Compound, Symmetry, Case, Method, Remark, Result
one-layer CuAlP2S6 sheet adopting the CuInP2S6 structure, -, "relaxed from a polar start, dipole pointing up", LDA, the same calculation in r2SCAN+rVV10 missed its lab check; another form is lower than the polar one, height of the mobile cation above the layer's middle 1.249 Å
wurtzite AlN, P63mc, "Mg on Al's site next to interstitial H, charge +1, spin 1/2, about Cs symmetry, nucleus: Mg with 4 N at 1.98 to 2.23 Å, part of the defect, 2.23 Å from the atom with the most spin", PBEsol on HSE06 geometries, -, ∫(ρ↑ − ρ↓) dV over the atom's Voronoi cell 0.017 electrons
"HfCp(NMe2)3 adsorbed on Ge(100)-(2×1), with one OH and one H on each dimer, and every OH on the same side of the row", -, "coverage 0.78 per nm², intact", r2SCAN+rVV10, "partly dissociated, with a bond stretched by over 18%; at best metastable, as a reacted form is lower in r2SCAN+rVV10", adsorbate net charge from Bader analysis 0.25 e; change in vacuum level on adsorption -0.50 eV
indium monophosphide, "F-43m, #216", "ordered alloy with silicon at a site fraction x = 1/8 on the phosphorus sublattice, neutral In8P7Si cell of symmetry F-43m, in tension along [111], other stresses relaxed", r²SCAN, -, volume strain εV in tension at ε = 1% 0.4 %; volume strain εV in tension at ε = 2.5% 1.0 %; volume strain εV in tension at ε = 5% 2.3 %; volume strain εV in tension at ε = 7.5% 3.7 %; volume strain εV in tension at ε = 10% 5.3 %; volume strain εV in tension at ε = 12.5% 7.1 %
wurtzite gallium mononitride, -, "interstitial W atom, charge +2, spin 1, about Cs symmetry, nucleus: Ga with 4 N at 1.93 to 2.00 Å, 4.54 Å from the atom with the most spin", HSE06, the isotropic part lacks core polarization, ⁶⁹Ga A-tensor eigenvalue of least magnitude 39.8 MHz; ⁶⁹Ga principal hyperfine coupling constant (second largest in magnitude) 39.9 MHz; principal value of A(⁶⁹Ga) with the greatest magnitude 47.9 MHz
"thermal ALD of Cu on Cu(111) from Cu(hfac)2, then NH3, then H2", -, "doses: 10 Pa for 2 s then 100 Pa for 10 s then 100 Pa for 10 s, with 5 s purges, hfac: hexafluoroacetylacetonate", a mean-field microkinetic model on rev-vdW-DF2 (worse than guessing on published processes), "this model missed its lab check; the precursor already loosens a ligand as it lands; the model has no sink for the precursor's carbon, so any that stays limits growth; self-limited growth", net number of Cu atoms deposited per unit area per cycle at 400 °C 1.5 atoms/nm²
amorphous ternary oxide containing gallium and zinc in a mole ratio of 5 to 1, -, "O atom (bonded to 2 Ga and 1 Zn; 3.70 Å from the defect) at interstitial H (charge +1; as a hydroxyl; nearest metals Ga at 2.4 Å, Ga at 2.5 Å, Ga at 2.9 Å, Ga at 3.1 Å and Zn at 3.3 Å)", r²SCAN, "not checked against measurements; a learned potential made the glass; without the cell's charged background, about 0.2 eV higher per unit of positive charge; with the core hole its sign may differ", initial-state O 1s core-level binding energy shift relative to the O average in the defect-free film -0.16 eV; defect-induced initial-state shift in the O 1s binding energy of the same atom 0.08 eV
cleavage of the In–O bond by H3PO4 in water for the In(OH)F(H2O)-OIn(OH)2(H2O) cluster model of In2O3, -, "3 further explicit waters, etchant at 1 mol/L, a path on which the metal first binds the new group", PBE0-D3(BJ)/SMD//B3LYP-D4, "this method missed its lab check; the metal has fewer neighbors than in many solids, so may react far more easily than its film; the metal may hold too few waters; ωB97M-V's barriers on metals are below measured ones; forms with a further bridge, which can be much lower, were left out", per-bond log10 TST rate (rate in s⁻¹) for 1 M etchant at T = 25 °C 5.5
ZB gallium monoarsenide, -, "interstitial C atom, charge +1, C2v symmetry, atom: the defect's C, with 1 Ga and 2 As as neighbours", r²SCAN, -, largest wavenumber from the one-atom partial Hessian (rest of the lattice frozen) 723 cm^-1; second-highest vibrational wavenumber from the single-atom partial Hessian (all other atoms frozen) 716 cm^-1; lowest principal Einstein frequency of the atom with the rest of the lattice held fixed 229 cm^-1
clean anatase-TiO2(101) slab, -, "surface Ti atom (bonded to 5 O, and to N of the adsorbate; 0.8 Å below the adsorbate-free surface's top heavy atom) beside intact adsorbed NF3, coverage 0.86 per nm²", r2SCAN ΔSCF on r2SCAN+rVV10 geometries, "its lab check passed, but had no case like this; at best metastable, as a reacted form is lower; less sure for a transition metal in a compound", "ΔBE(Ti 2p3/2) vs. the substrate peak -0.08 eV; Ti 2p3/2 CLS in the initial-state approximation, relative to the substrate peak -0.32 eV; final-state term of ΔEB(Ti 2p3/2) relative to the substrate peak 0.24 eV"
SiO2/Si(001), -, Si atom (bonded to 1 O at 1.69 Å and 3 Si at 2.35 to 2.36 Å; 1.7 Å from the defect's centre; 0.7 Å into the Si from the interface) at a regular Si-Si bond with added F (charge -1; 0.3 Å into the amorphous SiO2 from the interface) in a stack, r2SCAN ΔSCF on HSE06 geometries, atoms' shifts narrowly missed their lab check; one small model of the interface; the passivant doesn't stay bonded at the defect; the frozen core made Si's shifts 12% too large in test molecules, Si 2p binding energy shift with respect to the average in the interior of defect-free silicon 0.60 eV
C54 TiSi2 (131) twin boundary with Mg substituting for Si, -, "1.37 solute atoms per nm², with a the shortest axis and c the longest", PBEsol + Landauer transport, the same calculation in r2SCAN missed its lab check on pure metals' clean boundaries; may not be converged, solute-induced increase in specific grain boundary resistance -0.24 fΩ m²; specific resistance (resistance × area) 1.68 fΩ m²; mean electron reflection probability 51.2 %; G/A (Landauer) 0.3041 ×10¹⁵ S/m²
cleavage of the Si–O bond by H3PO4 in water for the Si(OSiH3)(OH)F-OSiH3 cluster model of SiO2, -, "3 further explicit waters, etchant at 1 mol/L, associative path", PBE0-D3(BJ)/SMD//B3LYP-D4, this method missed its lab check; a structure keeps a stray imaginary mode, Gibbs energy change from the separated reactants to the first intermediate (adduct) at 25 °C 30.4 kJ/mol
initially adsorbate-free Al(111) slab with Br added at an areal density of 4.8 nm⁻², -, "recoil ejection of Br from the surface, kick along the outward normal to the Br atom, which has 1 Br-Al bond to the surface and is outermost, 0.83 nm² cell at 0 K", r2SCAN+rVV10 on r2SCAN geometries, the same calculation in r2SCAN missed its lab check on differences between elements' cohesive energies, neutral Br removal energy at frozen geometry 4.12 eV
W at the Σ9 (221)[1-10] symmetric tilt grain boundary in fcc Ir, -, "substituting for Ir, 4.51 solute atoms per nm²", LAK + Landauer transport, the same calculation in r2SCAN missed its lab check on pure metals' clean boundaries; may not be converged, solute-induced increase in specific grain boundary resistance 0.277 fΩ m²; specific resistance (resistance × area) 0.951 fΩ m²; mean electron reflection probability 64.7 %; G/A (Landauer) 0.6799 ×10¹⁵ S/m²
"unpassivated, adsorbate-free Si(001) surface, 2×1", -, "reaction GeH3CH3(g) → GeH2CH3* + H* (dissociative adsorption) at facing atoms of two dimer rows (bare Si and bare Si), 2.36 nm² cell", r2SCAN+rVV10, the saddle may be that of another motion, zero-point energy correction to the activation energy from the adsorbed state 0.00 eV; ΔZPE of the transition state relative to the separated reactants 0.02 eV
interstitial O near the interface of Hf0.5Zr0.5O2/SiO2 on Si(001), -, "0.6 Å into the Si from interface 1, the upper (001) face of Si against SiO2, bonded to 2 Si at charge 0, bonded to 2 Si at charge -2, Fermi level at the VBM of Si, against O2 molecules", HISS, one site in one model; the defect moves or rebonds away from this site; not converged with the cell's size; not checked against measurements, defect formation energy E_f for q = 0 -4.80 eV
"initially bare monoclinic HfO2(-111), then modified (O replaced by 2 Br: 5.3 per nm²)", -, "recoil ejection of HfBr2 from the surface, kick along the outward normal to the group HfBr2 as a whole, which has 3 Hf-Br and 1 Hf-O bonds to the surface and whose Hf lies 2.07 Å below the highest atom, 1.31 nm² cell at 0 K", RPBE on r2SCAN geometries, not checked against measurements, unrelaxed removal energy of neutral HfBr2 (all atoms fixed) 9.63 eV
monoclinic gallia, -, "defect pair of a Li atom occupying a Ga lattice site and a N atom occupying an O lattice site, charge 0, spin 1/2, on the O site with 3 Ga at a mean 1.91 Å and the Ga site with 6 O at a mean 2.00 Å, about C1 symmetry, nucleus: O with 1 N at 1.36 Å and 1 Ga at 1.96 Å, 1.36 Å from the atom with the most spin", r2SCAN on HSE06 geometries, -, ¹⁷O quadrupole coupling constant -11.3 MHz; ∫(ρ↑ − ρ↓) dV over the atom's Voronoi cell 0.222 electrons
reaction cyclo[CCHCH2CH2CHCHCHCH]* → cyclo[CCHCH2CHCHCHCHCH]* + H* on Al/Cu-terminated θ-CuAl2(101), -, -, optB88-vdW//rev-vdW-DF2, not checked against measurements, reaction energy with each species adsorbed separately 0.24 eV
amorphous ternary oxide containing indium and zinc in a mole ratio of 1 to 3, -, "O atom (bonded to 2 In and 2 Zn; 3.27 Å from the defect) at interstitial H (charge -1; as a hydroxyl; nearest metals Zn at 2.3 Å, Zn at 2.4 Å, Zn at 2.5 Å, Zn at 2.5 Å and Zn at 2.5 Å)", r²SCAN, "such values missed their lab check; a learned potential made the glass; it may ionize in a larger cell; metals trap two of the electrons, and in HSE06 such forms are almost never as stable as charge +1", ¹⁷O QCC (C_Q) 2.21 MHz; asymmetry parameter η of the electric field gradient tensor 0.44
Co(CH2CHCH2)(CO)* → Co(CO)* + CH2CHCH2* on Co(0001), -, -, harmonic transition-state theory on RPBE//rev-vdW-DF2, a ligand is bound by another atom than usual; DFT didn't follow the whole path, "log10 of the reverse rate coefficient in s⁻¹ per surface site at 300 °C, for unit coverages of the reacting species 8.0"
α-cristobalite SiO2(101) surface with 4.9 single silanol groups per nm², -, "band of the Si-O stretch of OH bonded to Si (mixed with the motion of the slab's own bonds; the higher in wavenumber of 2 such; 2 modes per cell) at the reacting site after the step O-SiMe3* + SiCl4 → O-SiCl3* + SiMe3Cl (earlier: SiMe3(NMe2) binds at O-H and loses NMe2 as HNMe2), 1.6 nm² cell", HSE06-D3(BJ), not checked against measurements; the product may have lower forms, infrared band strength per cell for out-of-plane polarisation 39 km/mol
the aqueous equilibrium [La(C2H7O7P2)(H2O)7]²⁺ ⇌ [La(C2H6O7P2)(H2O)6]⁺ + H2O + H⁺, -, "ligand, in any protonation state: 1-hydroxyethane-1,1-diphosphonate", r2SCAN-D4/SMD//B3LYP-D4 with 12 explicit outer waters, the same calculation in ωB97M-V/SMD missed its lab check; the method's mean absolute error on like measurements is 2.6 log units, pK_a at 25 °C -3.6